{"formula": "Fe2Pt", "sg": "P63/mmc", "xc": "DFT (r2SCAN)", "permittivity at 633 nm (ε1)": 2.0, "permittivity at 633 nm (ε2)": 25}
{"formula": "In1 Ir1 Ru1 Zr1", "sg": "F-43m", "xc": "DFT (r2SCAN)", "permittivity at 633 nm (ε1)": 3.5, "permittivity at 633 nm (ε2)": 24}
{"formula": "UNi2Sn", "sg": "Fm-3m", "xc": "DFT (r2SCAN)", "permittivity at 633 nm (ε1)": 2.9, "permittivity at 633 nm (ε2)": 18}
{"formula": "Hf3TiC2Se2", "sg": "P3m1", "xc": "DFT (r2SCAN)", "permittivity at 633 nm (ε1)": -1.8, "permittivity at 633 nm (ε2)": 12}
{"formula": "Sc5Ni2Al4", "sg": "Pbam", "xc": "DFT (r2SCAN)", "permittivity at 633 nm (ε1)": -0.02, "permittivity at 633 nm (ε2)": 19}
{"formula": "YPd4Au3O12", "sg": "Im-3", "xc": "DFT (r2SCAN)", "permittivity at 633 nm (ε1)": 5.0, "permittivity at 633 nm (ε2)": 8.1}
{"formula": "Ba3 Nb2 O7", "sg": "I4/mmm", "xc": "DFT (r2SCAN)", "permittivity at 633 nm (ε1)": 0.07, "permittivity at 633 nm (ε2)": 0.34}
{"formula": "Fe2CoGe", "sg": "F-43m", "xc": "DFT (r2SCAN)", "permittivity at 633 nm (ε1)": -4.7, "permittivity at 633 nm (ε2)": 25}
{"formula": "ZrP", "sg": "Fm-3m", "xc": "DFT (r2SCAN)", "permittivity at 633 nm (ε1)": -0.48, "permittivity at 633 nm (ε2)": 6.9}
{"formula": "Al1 Bi3 Hf2", "sg": "P-4m2", "xc": "DFT (r2SCAN)", "permittivity at 633 nm (ε1)": 13, "permittivity at 633 nm (ε2)": 17}
{"formula": "Pd6Ga2Al", "sg": "P42/mnm", "xc": "DFT (r2SCAN)", "permittivity at 633 nm (ε1)": -7.3, "permittivity at 633 nm (ε2)": 12}
{"formula": "Ge1 Rh1 Zr4", "sg": "I422", "xc": "DFT (r2SCAN)", "permittivity at 633 nm (ε1)": -8.4, "permittivity at 633 nm (ε2)": 21}
{"formula": "Bi2 La1 Pd8", "sg": "Immm", "xc": "DFT (r2SCAN)", "permittivity at 633 nm (ε1)": -7.4, "permittivity at 633 nm (ε2)": 19}
{"formula": "Ca3LaMg4", "sg": "P4/mmm", "xc": "DFT (r2SCAN)", "permittivity at 633 nm (ε1)": -7.8, "permittivity at 633 nm (ε2)": 11}
{"formula": "In2 Ni1 Sc6", "sg": "P-62m", "xc": "DFT (r2SCAN)", "permittivity at 633 nm (ε1)": -0.68, "permittivity at 633 nm (ε2)": 14}
{"formula": "Cu2 Ge1 Hf1", "sg": "Cmcm", "xc": "DFT (r2SCAN)", "permittivity at 633 nm (ε1)": 5.4, "permittivity at 633 nm (ε2)": 24}
{"formula": "As1 P4 Sc5", "sg": "I4/m", "xc": "DFT (r2SCAN)", "permittivity at 633 nm (ε1)": 8.1, "permittivity at 633 nm (ε2)": 14}
{"formula": "low-temperature LaIr2Si2", "xc": "DFT (r2SCAN)", "permittivity at 633 nm (ε1)": 7.0, "permittivity at 633 nm (ε2)": 14}
{"formula": "Y2ScIn3", "sg": "P4/mmm", "xc": "DFT (r2SCAN)", "permittivity at 633 nm (ε1)": -3.5, "permittivity at 633 nm (ε2)": 23}
{"formula": "In1 Mg1 Rh4 Zn2", "sg": "P4/mmm", "xc": "DFT (r2SCAN)", "permittivity at 633 nm (ε1)": -1.3, "permittivity at 633 nm (ε2)": 15}
{"formula": "Dy1 Ni10 Si2", "sg": "P4/nmm", "xc": "DFT (r2SCAN)", "permittivity at 633 nm (ε1)": -5.4, "permittivity at 633 nm (ε2)": 23}
{"formula": "B2 Ru5 Sn1 Y2", "sg": "P4/mbm", "xc": "DFT (r2SCAN)", "permittivity at 633 nm (ε1)": 2.3, "permittivity at 633 nm (ε2)": 13}
{"formula": "Al4 Au3 Ca2 Mg1", "sg": "P-4m2", "xc": "DFT (r2SCAN)", "permittivity at 633 nm (ε1)": -11, "permittivity at 633 nm (ε2)": 10}
{"formula": "Hf2Fe3Co", "sg": "R-3m", "xc": "DFT (r2SCAN)", "permittivity at 633 nm (ε1)": 0.75, "permittivity at 633 nm (ε2)": 31}
{"formula": "Cu1 Pd9 Ti2", "sg": "P4/mmm", "xc": "DFT (r2SCAN)", "permittivity at 633 nm (ε1)": -4.7, "permittivity at 633 nm (ε2)": 37}
{"formula": "Hf2 Pt1 Rh1", "sg": "Pmc2_1", "xc": "DFT (r2SCAN)", "permittivity at 633 nm (ε1)": 6.3, "permittivity at 633 nm (ε2)": 16}
{"formula": "Ag4 Mg2 Sr1 Zn1", "sg": "R-3m", "xc": "DFT (r2SCAN)", "permittivity at 633 nm (ε1)": -15, "permittivity at 633 nm (ε2)": 14}
{"formula": "Te4 Zr3", "sg": "P6_3/m", "xc": "r²SCAN+rVV10", "permittivity at 633 nm (ε1)": 5.2, "permittivity at 633 nm (ε2)": 9.6}
{"formula": "Nb1 Ru4 Ti5", "sg": "P4/mmm", "xc": "DFT (r2SCAN)", "permittivity at 633 nm (ε1)": 17, "permittivity at 633 nm (ε2)": 35}
{"formula": "As1 C1 S2 Y4", "sg": "I4/mmm", "xc": "DFT (r2SCAN)", "permittivity at 633 nm (ε1)": 4.1, "permittivity at 633 nm (ε2)": 7.9}
{"formula": "Ag1 Ca1 Sn1 Y1", "sg": "F-43m", "xc": "DFT (r2SCAN)", "permittivity at 633 nm (ε1)": 3.0, "permittivity at 633 nm (ε2)": 15}
{"formula": "Cu1 Mg2", "sg": "Fddd", "xc": "DFT (r2SCAN)", "permittivity at 633 nm (ε1)": -29, "permittivity at 633 nm (ε2)": 12}